compound, system, functional, remark, BE(C 1s) relative to E_vac of the surface prior to adsorption (single-line experimental calibration) [eV]
α-cristobalite SiO2(101) with 2.4 OSiMe3 and 2.4 OH per nm², "C atom (in C5H2F6O2; bonded to 2 C and O) of reacted hexafluoroacetylacetone (enol) (turned into C6H5F6O2 (with CH3 from the slab, on Si)), coverage 0.61 per nm²", HSE06 ΔSCF on r2SCAN+rVV10 geometries, "its lab check passed, but had no case like this; one of several forms of this termination; other products may be lower", 291.91